First-principles data

gas-phase dissociative ionization e⁻ + InH2Ph → InHPh⁺ + H + 2 e⁻
functional: CCSD(T)//ωB97X-D3(BJ)
remark: not checked against measurements
thermochemical threshold energy at 0 K: 9.21 eV

gas-phase ion-pair formation e⁻ + Zn(OMe) → Zn⁺ + OCH3⁻ + e⁻
functional: ωB97M-V//ωB97X-D3(BJ)
remark: not checked against measurements
thermochemical threshold energy at 0 K: 9.03 eV

gas-phase dissociative ionization e⁻ + tBuNH2 → CH3C(CH2)(CH3)NH2 + H⁺ + 2 e⁻, parent molecule: tert-butylamine
functional: ωB97M-V//ωB97X-D3(BJ)
thermochemical threshold energy at 0 K: 17.77 eV

gas-phase ion-pair formation e⁻ + Ru(allyl)I(CO)2 → Ru(allyl)I(CO)⁻ + CO⁺ + e⁻
functional: PBE0-D3(BJ)//ωB97X-D3(BJ)
remark: not checked against measurements
thermochemical threshold energy at 0 K: 13.49 eV

reaction TiF3Cl(g) + e⁻ → TiF3⁺(g) + Cl⁻(g) + e⁻
functional: ωB97M-V//ωB97X-D3(BJ)
remark: not checked against measurements
thermochemical threshold energy at 0 K: 9.78 eV

reaction TeOBr2(g) + e⁻ → TeOBr(g) + Br⁻(g)
functional: CCSD(T)//ωB97X-D3(BJ)
remark: not checked against measurements
thermochemical threshold energy at 0 K: -1.19 eV

gas-phase ion-pair formation e⁻ + ZrEt4 → ZrEt3⁺ (rearranged) + C2H5⁻ + e⁻
functional: PBE0-D3(BJ)//ωB97X-D3(BJ)
remark: not checked against measurements
thermochemical threshold energy at 0 K: 8.09 eV

reaction CHBrI(g) + e⁻ → CHBr(g) + I⁻(g)
functional: ωB97M-V//ωB97X-D3(BJ)
remark: not checked against measurements; a ground state's spin is unsure
thermochemical threshold energy at 0 K: -0.63 eV